The V(S) defect in δ-germanium disulphide (16d site (0, 0.25, 0.01)) was studied in HSE06 (remark: further charges may be stable), where its transition level above valence band (+2/0) equals 0.77 eV, its transition level below conduction band (+2/0) equals 2.58 eV, its transition level above valence band (0/-1) equals 2.64 eV, its transition level below conduction band (0/-1) equals 0.71 eV, its transition level above valence band (-1/-2) equals 3.11 eV and its transition level below conduction band (-1/-2) equals 0.24 eV. The Cr(Ga) defect in Ag2GaAlS4 in I-4 was studied in r²SCAN with HSE06 band edges, where its transition level above valence band (+1/0) equals 0.90 eV, its transition level below conduction band (+1/0) equals 1.81 eV, its transition level above valence band (0/-1) equals 1.92 eV and its transition level below conduction band (0/-1) equals 0.79 eV. The V(Cl) defect in Ba2Ho(BO3)2Cl in P2_1/m was studied in r²SCAN with HSE06 band edges, where its unpaired electrons (charge +1) equals 0.00, its unpaired electrons (charge 0) equals 1 and its unpaired electrons (charge -1) equals 0.00. Within r2SCAN, the (11-20) surface plane of Na6CoS4 in P6_3mc (terminated by Na (out of NaS) over S (out of NaS), Na, Na2CoS2, Na, NaS, NaS and Na) is found to have a tensile surface stress averaged over directions of -0.1 N/m. The Mg(Zn)-V(In) complex in indium gallium zinc oxide in P2/m (alloy in an ordered configuration) was studied in HSE06 (remark: Mg_Zn–v_In(-2) can rearrange into a lower defect; Mg_Zn–v_In can rearrange into a lower defect), where its binding energy (positive if they attract) (Mg_Zn(0) + v_In(-2) → Mg_Zn–v_In(-2)) equals 0.03 eV. The Mn(Sn) defect in Cu2ZnSnSeS3 in P1 was studied in r²SCAN with HSE06 band edges (remark: further charges may be stable), where its zero phonon line (hole capture at charge -1) equals 0.70 eV, its relaxation energy (hole capture at charge -1) equals 0.08 eV, its emission peak if radiative (hole capture at charge -1) equals 0.62 eV and its emission width at 300 K (hole capture at charge -1) equals 0.15 eV. Within HSE06, the N(S)-Ti(Mo) complex in 2H-moly disulfide in P6_3/mmc (remark: N_S–Ti_Mo(-3) may not be converged; at or just beyond a band edge in HSE06) is found to have a transition level above valence band (-2/-3) of 1.43 eV and a transition level below conduction band (-2/-3) of 0.01 eV. Within r2SCAN, the (10-1) surface plane of Li2Cu2TeO6 in C2/m (terminated by O over 2 O) is found to have a surface energy of 0.8 J/m2. Within HSE06, a random solid solution of AgIn0.633Al0.367O2 in R-3m is found to have a calculated band gap with spin-orbit coupling of 1.98 eV, a least direct gap at the points calculated of 4.35 eV and a calculated gap bowing of 0.27 eV. Within HSE06, the B(Si)-Mg(Si) complex in low quartz (silicon(IV) oxide) (remark: the host may rearrange around B_Si–Mg_Si(+2); shallow levels aren't counted) is found to have a highest stable charge of 2 e. copper monoxide in P4_2/mmc was studied in r2SCAN, where its net moment equals 0.0 μB/atom. Within r²SCAN+rVV10, BaSn2O3 in C2/m is found to have an exfoliation energy of 24.2 meV/Å², an exfoliation energy of 61 meV/atom and an exfoliation energy without relaxing the layer of 31.1 meV/Å². Within r2SCAN, the (110) surface plane of gamma′-tetranickel nitride (terminated by a half-occupied layer of Ni over Ni2N) is found to have a tensile surface stress averaged over directions of 1.9 N/m. The C(O) defect in magnesium metaphosphate in C2/c (Wyckoff site 8f, x = 0.08, y = 0.11, z = 0.15, optimal growth conditions for forming this defect) was studied in r²SCAN with HSE06 band edges, where its formation energy with Fermi level in mid gap equals 3.79 eV. Within r2SCAN, the (01-15) surface plane of LuCuO2 in R-3m (terminated by a half-occupied layer of Cu over LuO2) is found to have a surface energy of 1.2 J/m2. Within r2SCAN, the (110) surface plane of thiospinel MnSc2S4 (terminated by a half-occupied layer of S over a half-occupied layer of Sc, a half-occupied layer of S and MnScS2) is found to have a filled surface states above valence top of 0.59 eV and a tensile surface stress averaged over directions of -0.2 N/m. The (10-10) surface plane of Nd3CuGeS7 in P6_3 (terminated by S over S and Nd) was studied in r2SCAN, where its surface energy equals 0.7 J/m2. Within r2SCAN, the (110) surface of Gd2Cu2Cd in P4/mbm (ending in Gd over Cu) is found to have a work function of 3.2 eV. Within HSE06, the (110) surface plane of wurtz-stannite AgCd2GaSe4 in Pmn2_1 (terminated by Ag over Se, from the bulk band edges) is found to have an electron affinity of 4.6 eV. The (101) surface of Ag2Zn in I4/mmm (ending in Ag over Zn) was studied in r2SCAN, where its surface energy equals 1.1 J/m2. The H(i) defect in cesium cadmium tribromide in P6_3/mmc (at the defect's most favorable μ limit) was studied in r²SCAN+rVV10 with HSE06 band edges, where its formation energy with Fermi level at valence band top (charge +1) equals -0.18 eV, its formation energy with Fermi level at valence band top (charge 0) equals 2.92 eV and its formation energy with Fermi level at valence band top (charge -1) equals 5.07 eV. The (101) surface of SrCaZn2F8 in I-4 (ending in F over Zn, F, F and SrF, from the bulk band edges) was studied in HSE06, where its ionization energy equals 9.9 eV. The Li(i) defect in corundum-type diindium trioxide in R-3c (at the defect's most favorable μ limit) was studied in r²SCAN with HSE06 band edges, where its formation energy with Fermi level at valence band top (charge +1) equals -2.12 eV and its formation energy with Fermi level at valence band top (charge 0) equals 0.60 eV. The Nb(Sn) defect in stannic sulfide in Fd-3m was studied in r²SCAN with HSE06 band edges (remark: further charges may be stable), where its zero phonon line (hole capture at charge 0) equals 1.36 eV, its relaxation energy (hole capture at charge 0) equals 0.34 eV, its mean phonon energy (hole capture at charge 0) equals 25 meV, its classical barrier to nonradiative capture (hole capture at charge 0) equals 0.76 eV, its emission peak if radiative (hole capture at charge 0) equals 1.02 eV and its emission width at 300 K (hole capture at charge 0) equals 0.32 eV. The (001) surface plane of Sr3Ga4 in Immm (terminated by Sr over Ga) was studied in r2SCAN, where its work function equals 2.5 eV. The (110) surface plane of LuMoO4 in C2/c (terminated by LuO over O) was studied in r²SCAN+U, where its moment within spheres of topmost atoms (Mo) equals 0.47 μB. Within HSE06, the (0001) surface of RhBO3 in R-3c (ending in half a plane of Rh over BO3, from the bulk band edges) is found to have an electron affinity of 3.3 eV. Within r²SCAN with HSE06 band edges, the V(Se) defect in yttrium selenide fluoride in P2_1/m (2e (0.16, 0.25, 0.99), under optimal growth conditions for forming this defect) (remark: further charges may be stable) is found to have a formation energy with Fermi level in mid gap of 0.71 eV. The S(N) defect in Be2PN3 in Cmc2_1 (at (0.16, 0.17, 0.38) on the 8b Wyckoff position) was studied in HSE06 (remark: further charges may be stable), where its transition level above valence band (+1/-1) equals 5.03 eV, its transition level below conduction band (+1/-1) equals 1.30 eV, its transition level above valence band (-1/-3) equals 5.68 eV and its transition level below conduction band (-1/-3) equals 0.64 eV. The (01-12) surface plane of Nb2Zn3Al in R-3m (terminated by 2 Zn over Nb) was studied in r2SCAN, where its work function equals 4.5 eV. Within r²SCAN+rVV10, the (001) surface plane of InGaAs2 in I-42d (terminated by a half-occupied layer of As over InGa, from the bulk band edges) is found to have an electron affinity of 4.6 eV. Within HSE06, the (101) surface plane of Ba3Lu2O6 in I4/mmm (terminated by LuO over O, from the bulk band edges) is found to have an electron affinity of 0.9 eV.